DFT results

| formula | space group | system | theory | remark | result |
|---|---|---|---|---|---|
| MoSSe | P-3m1 | Vac_Se center | r2SCAN+rVV10 with HSE06 band edges | - | transition level above valence band (0/-1) 0.81 eV; transition level below conduction band (0/-1) 0.45 eV |
| GaLaOSe₂ (1 0 0) surface | Pca2₁ | top layer half a layer of O, then Ga, from the bulk band edges | r2SCAN meta-GGA | - | ionization potential 5.9 eV |
| Mg-Al compound MgAl₂ | I4₁/amd | (1 0 3) face, top layer MgAl₂, then MgAl₂, pattern: 1 of 2 that end so | r2SCAN meta-GGA | - | work function 3.9 eV |
| vanadium boride (VB₃) | C2/m | (1 1 1) face, top layer B, then B and V | r2SCAN meta-GGA | - | surface energy 2.6 J/m2 |
| HLi₄Si₂ (0 1 0) surface | Cmmm | top layer half a layer of Li₂H, then Li | r2SCAN meta-GGA | - | surface energy 0.6 J/m2 |
| monoclinic HfO₂ | - | titanium diffusing interstitially, q=+2 | r2SCAN meta-GGA | If the spin changes on the way, to 2 unpaired electrons, the barrier in r2SCAN could be as low as 2.66 eV; If the spin changes on the way, to 2 unpaired electrons, the barrier in HSE06 could be as low as 2.61 eV; this method missed its lab check | migration barrier (along [1 0 1]) 2.81 eV |
| hafnium titanium carbide (Hf₄TiC₅) | I4/m | (1 0 0) face, top layer half a layer of TiC, then HfC | r2SCAN meta-GGA | - | tensile surface stress averaged over directions 0.8 N/m |
| zinc vanadium oxide (Zn₄V₂O₉) | P2₁ | native vanadium interstitial | r2SCAN with HSE06 band edges | further charges may be stable | transition level above valence band (+2/+1) 2.62 eV; transition level below conduction band (+2/+1) 1.38 eV |
| Ca-Ni-Ga compound Ca₂NiGa | R3m | - | r2SCAN+rVV10 | - | layer strain when freed 1.4 %; layer spacing in the crystal 7.29 Å; shortest contact between layers 4.22 Å |
| zinc beryllium sulfide (ZnBe₂S₃) | Fdd2 | Al_Zn center, at the chemical potential limit most favorable to the defect | r2SCAN with HSE06 band edges | further charges may be stable | formation energy with Fermi level in mid gap -0.03 eV |
| double perovskite La₂MgO₆Ti | - | F_O center, Wyckoff 4e, fractional coordinates (0.33, 0.22, 0.04), defect formation energy minimized over allowed chemical potentials | r2SCAN with HSE06 band edges | further charges may be stable | formation energy with Fermi level in mid gap -1.10 eV |
| BaPdTe | P63/mmc | (0001) surface, ending in half a plane of Ba over PdTe | r2SCAN+rVV10 | The ionisation energy lies outside the usual range, so it may be wrong | tensile surface stress averaged over directions 0.2 N/m |
| Ba-Mg-Ag compound BaMg₂Ag₄ | I4/mmm | (1 0 1) face, top layer Ba, then Mg | r2SCAN meta-GGA | - | work function 2.1 eV |
| Mg2GeS4 | Pnma | Mg on Ge's site | r2SCAN with HSE06 band edges | further charges may be stable | transition level above valence band (+2/-1) 1.10 eV; transition level below conduction band (+2/-1) 2.40 eV; transition level above valence band (-1/-2) 1.40 eV; transition level below conduction band (-1/-2) 2.10 eV |
| monoclinic ZrO2 | P21/c | Ca on Zr's site next to Ca on Zr's site | HSE06 hybrid DFT | the host may rearrange around Ca_Zr–Ca_Zr(0); the host may rearrange around Ca_Zr(0) | binding energy (positive if they attract) (between neutral defects) 0.28 eV |
| beta-Ga2O3 | C2/m | Be on Ga's site next to Zn on Ga's site | HSE06 hybrid DFT | the host may rearrange around Be_Ga–Zn_Ga(+1) | binding energy (positive if they attract) (Be_Ga(0) + Zn_Ga(+1) → Be_Ga–Zn_Ga(+1)) 0.62 eV |